DFT results

1. 4-atom bismuth cluster on the (111) surface of silicon, each top Si atom capped by one H, most favorable adsorption geometry found, cluster unreacted with the surface: PBEsol (remark: the same calculation in r2SCAN+rVV10 missed its lab check; rests on an intact structure that is metastable against reacting with the surface) Eb/n relative to isolated adatoms (positive = attractive) 2.29 eV, E_(N−1) + E1 − EN (adsorbed clusters and isolated adatom) 3.83 eV
2. amorphous Al2O3 film on amorphous InGaZn4O7, O atom (bonded to 1 Ga at 1.88 Å, 2 Zn at 1.99 to 2.13 Å and 1 Al at 2.04 Å; 2.9 Å from the defect's centre; 2.1 Å into the amorphous InGaZn4O7 from the interface) at N on O's site with added H (charge 0; 1.7 Å into the amorphous InGaZn4O7 from the interface) in a stack: HSE06 ΔSCF (remark: atoms' shifts narrowly missed their lab check; one small model of the interface; a lower structure may be missing) O 1s core-level shift with respect to the mean binding energy in the interior of a-InGaZn4O7 without the defect 0.80 eV
3. gas-phase dissociative electron attachment e⁻ + Ir(C5Me5)(C2H4)2 → Ir(C2H4)2 + C5Me5⁻: B2GP-PLYP-D3(BJ)//ωB97X-D3(BJ) (remark: not checked against measurements) 0 K thermochemical threshold energy 2.98 eV
4. cubic Y4RuCd (No. 216), cell and coordinates from the r²SCAN meta-GGA: HSE06 + Boltzmann transport with a constant mean free path (remark: the same calculation in r2SCAN missed its lab check) effective carrier density derived from the magnitude of the averaged Hall coefficient at 295 K 5.02 ×10²² cm⁻³, μH(295 K) per nm of mean free path 0.168 cm²/(V s)
5. cubic indium(III) oxide, germanium–fluorine complex (Ge_In–F_i), charge +1, spin 1/2, on the In site with 6 O at a mean 2.18 Å, about C1 symmetry, nucleus: In with 1 F at 2.14 Å and 6 O at 2.14 to 2.29 Å, 2.29 Å from the atom with the most spin: HSE06 (remark: a lower, rearranged state exists; the isotropic part lacks core polarization) ¹¹⁵In isotropic hyperfine constant -32.9 MHz, anisotropic ¹¹⁵In hyperfine interaction constant b (A∥ = a + 2b) -0.91 MHz
6. zinc-blende GaAs (F-43m), interstitial Mo: r²SCAN (remark: the spin is unsure; a lower state may be missing) number of unpaired electrons in the +2 charge state 2, number of unpaired electrons in the +1 charge state 1, number of unpaired electrons in the 0 charge state 0.0, local magnetic moment on the Mo atom in charge state +2, within its PAW sphere 1.42 μB, local magnetic moment on the Mo atom in charge state +1, within its PAW sphere 0.73 μB
7. gas-phase dissociative electron attachment e⁻ + PMe2(NCO) → PMe(NCO)⁻ + CH3: PBE0-D3(BJ)//ωB97X-D3(BJ) (remark: not checked against measurements) 0 K thermochemical threshold energy 1.83 eV
8. the reaction MoF4* → MoF3* + F* on Si-terminated tetragonal MoSi2(112): harmonic transition-state theory on rev-vdW-DF2 (remark: this method missed its lab check on barriers; the saddle is mainly another motion than the bond's breaking) lg(k_fwd/s⁻¹) at 200 °C 11.4, lg(k_fwd/s⁻¹) at 300 °C 11.6, lg(k_fwd/s⁻¹) at 400 °C 11.7, log10 of the reverse rate constant in s⁻¹ at 300 °C, per site at unit coverages 2.4
9. gaseous GaCl3(PH3), name: trichloro(phosphine)gallium: ωB97M-V without VV10//ωB97X-D3(BJ) (remark: not checked against measurements) isotropic static electronic polarizability 14.6 Å3
10. H2S adsorbed on α-cristobalite SiO2(101) with 4.9 OCH3 per nm², associative (non-dissociative) adsorption at 0.61 nm⁻²: CCSD(T)-corrected RPA+rSE//r²SCAN+rVV10 (remark: not checked against measurements; distant slab atoms move, so it may depend on the cell's size) Ead (negative values indicate attraction to the surface) -0.29 eV
11. In-Ga-Zn oxide (amorphous, 4:2:3 metal atomic ratio), O atom (bonded to 3 In and 1 Ga; 3.00 Å from the defect) at an O vacancy (charge +2; the missing O was bonded to 2 In and 1 Ga; nearest metals In at 2.3 Å, In at 2.3 Å, Ga at 2.4 Å, Zn at 2.6 Å and Zn at 3.4 Å): r²SCAN (remark: such values missed their lab check; a learned potential made the glass) ¹⁷O quadrupolar coupling constant C_Q 2.39 MHz, η (EFG) 0.71
12. CH3NC(CH2)NCH adsorbed on Ru(10-11): RPBE//rev-vdW-DF2 (remark: the same calculation in rev-vdW-DF2 missed its lab check) formation energy taking CH4(g), NH3(g) and H2(g) as reference states 5.81 eV